{"compound": "FeKCs2F6 double perovskite", "method": "r2SCAN with spin-orbit coupling in second variation", "orbital moment of the most magnetic atom in r2SCAN [μB]": 0.009}